{"compound": "RuAl", "space_group": "Pm-3m", "system": "random distribution of Mg on the Ru sublattice, defect-to-lattice-site ratio 6.1:100, corresponding to 12% of the ruthenium positions", "method": "PBEsol", "root mean square deviation (RMSD) of atomic positions from the lattice sites [Å]": 0.12, "largest principal strain against the equal-volume perfect lattice in any cell, good to 2 points [%]": 0.4}
{"compound": "Rh", "space_group": "Fm-3m", "system": "random distribution of Ar on the Rh sublattice, defect-to-lattice-site ratio 5.8:100", "method": "PBEsol", "root mean square deviation (RMSD) of atomic positions from the lattice sites [Å]": 0.09, "largest principal strain against the equal-volume perfect lattice in any cell, good to 2 points [%]": 0.3}